DFT results

CaZnSn (P4/nmm) by PET-OMAD-S (machine-learned potential) (remark: without LO-TO splitting) => maximum zone-center phonon frequency (no LO-TO splitting) 193 cm⁻¹
K₂BeGeTe₄ (I4̄) by PET-OMat-S (machine-learned potential) (remark: without LO-TO splitting) => maximum zone-center phonon frequency (no LO-TO splitting) 435 cm⁻¹
W₂NiAl₃ (R3̄m), under uniaxial strain of -4.5% in the [0001] direction, other dimensions fixed by CHGNet 0.3.0 (machine-learned potential) (remark: without LO-TO splitting) => maximum zone-center phonon frequency (no LO-TO splitting) 525 cm⁻¹
Ca₄OS₃ (Pmn2₁), [100]–[010] shear strain: +1.2% by hybrid DFT (HSE06) (remark: without LO-TO splitting) => maximum zone-center phonon frequency (no LO-TO splitting) 378 cm⁻¹